interstitial oxygen near the interface between amorphous Al₂O₃ and the underlying amorphous InGaZn₄O₇, 5.4 Å inside a-Al₂O₃ from interface 2, coordinated by 1 O (q = +2) or 4 Al (q = -2); HSE06 (remark: one site in one model; a metastable level; the glass itself may hold the carrier; this method missed its lab check; includes rebonding); charge transition level above the a-InGaZn₄O₇ VBM for +2 → +1, at the fixed geometry of the initial charge state: 3.07 eV; relaxation energy after the vertical transition from charge +2 to +1: 2.15 eV; configuration coordinate displacement ΔQ for the +2/+1 transition: 6.7 amu^½ Å
beta-Ga₂O₃, O interstitial, charge +1, spin 1/2, about C1 symmetry, nucleus: O with 1 O at 1.31 Å and 2 Ga at 2.05 to 2.06 Å, part of the defect, 1.31 Å from the atom with the most spin; r²SCAN on HSE06 geometries (remark: in a test radical the isotropic part was over 25% off the all-electron value); a_iso(¹⁷O): -59.0 MHz; anisotropic ¹⁷O hyperfine coupling constant b (A∥ = a + 2b): -72.4 MHz
the reaction SiH2CH2CHCH2* → CH2CHCH2* + SiH2* on Si-terminated PtSi(011) (axes b < a < c); rev-vdW-DF2 (remark: this method missed its lab check); activation energy from the adsorbed reactant: 0.79 eV
initially clean TiN(100) with 5.6 F atoms added per nm², recoil ejection of F from the surface, single trajectory, topmost F bonded to 1 surface Ti atom and given 6.625 eV of kinetic energy along the outward normal, 0.71 nm² supercell, T = 0 K; r²SCAN molecular dynamics (remark: the fragment may still share charge with the slab where its flight was stopped); site-projected magnetic moment of the F (atomic spheres) at 6.85 fs: 0.00 μ_B; site-projected magnetic moment of the F (atomic spheres) at 14.96 fs: 0.00 μ_B; site-projected magnetic moment of the F (atomic spheres) at 23.1 fs: 0.00 μ_B; site-projected magnetic moment of the F (atomic spheres) at 34.72 fs: 0.31 μ_B; site-projected magnetic moment of the F (atomic spheres) at 47.89 fs: 0.43 μ_B
one Sb atom on defect-free freestanding single-layer 1T-HfSe₂; HSE06+rVV10 on r²SCAN+rVV10 geometries (remark: not checked against measurements; may not be converged); activation energy for penetration of the sheet from the site where it lands: 2.72 eV
atomic H adsorbed on Si-terminated tetragonal MoSi2(112) precovered with 7.3 H per nm², periodic surface cell of 1.24 square nanometres; RPBE//rev-vdW-DF2 (remark: the same calculation in rev-vdW-DF2 missed its lab check on clean surfaces); formation energy E_f with respect to gaseous H₂: -0.16 eV; adsorption energy difference from the bare surface (positive if weaker): 0.31 eV
free pair of neutral aluminum and vanadium atoms, collision: head-on, energy: CM frame, electronic state: lowest found; scalar-relativistic MP2 (remark: not checked against measurements); minimum approach distance at an energy of 1 eV: 1.871 Å; minimum approach distance at an energy of 3 eV: 1.711 Å; minimum approach distance at an energy of 10 eV: 1.417 Å; minimum approach distance at an energy of 30 eV: 1.170 Å; minimum approach distance at an energy of 100 eV: 0.913 Å; minimum approach distance at an energy of 300 eV: 0.652 Å
Ba₂MgIr₄Ge₄ (barium magnesium iridium germanide) in Cmcm, r2SCAN-relaxed structure, b < a < c; HSE06; areal ballistic conductance for transport normal to the (001) plane: 0.268 ×10¹⁵ S/m²; areal ballistic conductance for transport normal to the (100) plane: 0.261 ×10¹⁵ S/m²; areal ballistic conductance for transport normal to the (010) plane: 0.0845 ×10¹⁵ S/m²; areal ballistic conductance for transport normal to the (110) plane: 0.157 ×10¹⁵ S/m²; areal ballistic conductance for transport normal to the (101) plane: 0.268 ×10¹⁵ S/m²; areal ballistic conductance for transport normal to the (011) plane: 0.159 ×10¹⁵ S/m²